DFT results

When Sb replacing N (Sb_N) in 2H-AlN (charge -1, spin 1/2, about Cs symmetry, nucleus: Al with 4 N at 1.86 to 1.93 Å and 1 Al at 2.63 Å, 2.63 Å from the atom with the most spin, mean of 2 alike) is calculated with DD-PBE0 on HSE06 geometries, the ²⁷Al quadrupolar coupling constant is 3.11 MHz and the local spin population from Voronoi analysis is 0.106 electrons.

We ran DD-PBE0 on HSE06 geometries on the vacancy-H pair (V_Al–Hᵢ) in θ-Al₂O₃ (C2/m) (charge 0, spin 1, on the Al site with 4 O at a mean 1.77 Å, about C1 symmetry, nucleus: Al with 6 O at 1.85 to 2.02 Å, 1.9 Å from the atom with the most spin, mean of 2 alike) and found that its ²⁷Al quadrupolar coupling constant is 3.54 MHz and its local spin population from Voronoi analysis is -0.005 electrons.